DFT results

Crystal; System; Theory; Remark; WF shift vs. uncoated substrate (flat-band vacuum-level step) [eV]
α-SiO2(0001) (quartz) bearing 9.7 geminal Si-OH groups per nm²; ordered monolayer of the aminosilane C15H36N2Si (O-H* + R-SiMe2(NMe2) → O-SiMe2R* + HNMe2, R = 11-aminoundecyl), 3.25 molecules per nm², 2 per cell; BEEF-vdW on rev-vdW-DF2 geometries; "this kind of calculation missed its lab check; such changes were mostly too negative"; -0.93